Simulation summary

## W(110) (clean surface), surface W atom (bonded to H and 10 W, and to N and C of the adsorbate; 0.2 Å above the adsorbate-free surface's top heavy atom; one of 2 alike) beside reacted Ti(NMe2)4 (split into C8H23N4Ti (on W) and H (on W)), coverage 0.88 × 10¹⁴ cm⁻²
r2SCAN on r2SCAN+rVV10 geometries results
remark: other products may be lower
Bader charge of W (ground state): 0.45 e
Bader charge of W (with the core hole, counting its charge): -0.12 e

## W(110)/monoclinic HfO<sub>2</sub>(010)/W(110) with an excess of 5.6 O atoms nm⁻², W atom (bonded to 1 O at 2.04 Å and 10 W at 2.71 to 3.18 Å; bonded to the added O; 4.4 Å into the electrode from the electrode's outer plane) at interstitial O (3.5 Å into the electrode from the electrode's outer plane) in a stack
DFT-r2SCAN results
remark: one small model of the interface
Bader charge of W (ground state): 0.28 e

## 2H-tungsten diselenide, substitutional Re on the W site (Re<sub>W</sub>), 2H polytype, at the measured lattice, charge +1, atom: W with 6 Se at 2.52 to 2.53 Å, 3.3 Å from the defect
DFT-r2SCAN results
Bader charge of W (ground state): 1.11 e
change in the Bader charge of W (from the perfect crystal): 0.03 e

## tungstenite (tungsten disulfide) [P6<sub>3</sub>/mmc, #194], Cl–H defect pair (Cl<sub>S</sub>–H<sub>i</sub>), 2H polytype, at the measured lattice, charge 0, atom: W with 1 H at 1.62 Å and 5 S at 2.38 to 2.39 Å, 1.6 Å from the defect
DFT-r2SCAN results
Bader charge of W (ground state): 1.27 e
change in the Bader charge of W (from the perfect crystal): -0.09 e

## IGZO [P2/m, #10], W–F defect pair (W<sub>In</sub>–F<sub>i</sub>), Ga and Zn ordered in rows, charge +2, on the In site with 6 O at 2.17 to 2.23 Å, atom: W with 6 O at 1.75 to 2.09 Å, part of the defect
DFT-r2SCAN results
Bader charge of W (ground state): 3.01 e